When Sn-doped monoclinic Hf0.5Zr0.5O2 (P21/c) with 37.5% of cation sites substituted (fully relaxed Sn12Hf10Zr10O64 supercell, one special quasi-random structure) is calculated with LDA (remark: the monoclinic phase is strongly distorted), the mean static permittivity (at fixed strain) is 19.8, the lowest principal static permittivity (at fixed strain) is 14.7, the middle principal static permittivity (at fixed strain) is 19.2 and the highest principal static permittivity (at fixed strain) is 25.5.